First-principles data

ordered In₀.₂₅Al₀.₇₅P (space group P-43m, cubic), manganese substitutional on indium, an ordered alloy / r2SCAN with HSE06 band edges (remark: such peaks were too low in GaN; this method missed its lab check on levels) / free-to-bound emission peak (radiative electron capture, initial q = 0): 1.36 eV
trigonal lithium metaniobate, palladium substitutional on niobium / r2SCAN with HSE06 band edges (remark: a charge may not be stable; such peaks were too low in GaN) / photoluminescence peak energy for radiative recombination of a valence-band hole with the defect in charge state -2: 2.23 eV
cubic scandium sesquioxide (space group Ia-3, cubic), bromine substitutional on oxygen / r2SCAN with HSE06 band edges (remark: such peaks were too low in GaN; this method missed its lab check on levels) / photoluminescence peak energy for radiative recombination of a valence-band hole with the defect in charge state 0: 3.82 eV
ordered Ga₀.₂₅Al₀.₇₅P (space group P-43m, cubic), hydrogen substitutional on phosphorus, an ordered alloy / r2SCAN with HSE06 band edges (remark: such peaks were too low in GaN) / photoluminescence peak energy for radiative recombination of a valence-band hole with the defect in charge state +1: 0.51 eV
magnesium monoxide, boron substitutional on oxygen / DD-RSH-CAM / free-to-bound emission peak (radiative electron capture, initial q = +4): 3.49 eV / emission linewidth at 300 K for electron capture by the +4 charge state: 0.75 eV
zinc-blende ZnS (space group F-43m, cubic), hydrogen interstitial / r2SCAN with HSE06 band edges (remark: such peaks were too low in GaN) / photoluminescence peak energy for radiative recombination of a valence-band hole with the defect in charge state -1: 0.99 eV
silicon carbodiimide nitride (space group Aea2, orthorhombic), molybdenum interstitial / r2SCAN with HSE06 band edges (remark: a lower state may be missing; such peaks were too low in GaN) / free-to-bound emission peak (radiative electron capture, initial q = +1): 2.42 eV
zinc-blende boron monophosphide, erbium substitutional on boron / r2SCAN with HSE06 band edges (remark: not converged with the cell's size; such peaks were too low in GaN) / free-to-bound emission peak (radiative electron capture, initial q = +1): 1.40 eV
ordered Ga₀.₇₅Al₀.₂₅P (space group P-43m, cubic), zirconium substitutional on gallium, an ordered alloy / r2SCAN with HSE06 band edges (remark: such peaks were too low in GaN; this method missed its lab check on levels) / photoluminescence peak energy for radiative recombination of a valence-band hole with the defect in charge state 0: 1.32 eV
luzonite-type Ga₀.₇₅Al₀.₂₅As, tungsten substitutional on aluminum, an ordered alloy / r2SCAN with HSE06 band edges (remark: such peaks were too low in GaN) / photoluminescence peak energy for radiative recombination of a valence-band hole with the defect in charge state 0: 0.96 eV
Zn4SeS3 (space group P-43m), interstitial Ni, an ordered alloy / r2SCAN with HSE06 band edges (remark: a lower state may be missing; such peaks were too low in GaN) / photoluminescence peak energy for radiative recombination of a valence-band hole with the defect in charge state 0: 1.18 eV
rhombohedral lanthanum aluminium oxide (space group R-3c, rhombohedral), bismuth substitutional on aluminum / r2SCAN with HSE06 band edges (remark: such peaks were too low in GaN) / photoluminescence peak energy for radiative recombination of a valence-band hole with the defect in charge state 0: 1.95 eV
HfZrO4 (space group P21), K on Hf's site, an ordered alloy / r2SCAN with HSE06 band edges + a polaron self-interaction correction (remark: a charge may not be stable; such peaks were too low in GaN) / free-to-bound emission peak (radiative electron capture, initial q = -2): 2.63 eV
rhombohedral barium metatitanate (space group R3m, rhombohedral), niobium substitutional on barium / r2SCAN with HSE06 band edges (remark: such peaks were too low in GaN) / photoluminescence peak energy for radiative recombination of a valence-band hole with the defect in charge state +2: 1.54 eV
gallium monophosphide, gold substitutional on gallium / r2SCAN with HSE06 band edges (remark: such peaks were too low in GaN) / photoluminescence peak energy for radiative recombination of a valence-band hole with the defect in charge state -2: 1.13 eV
ordered In₀.₅Al₀.₅P (space group P-4m2, tetragonal), vanadium substitutional on indium / r2SCAN with HSE06 band edges (remark: such peaks were too low in GaN; this method missed its lab check on levels) / photoluminescence peak energy for radiative recombination of a valence-band hole with the defect in charge state -1: 1.65 eV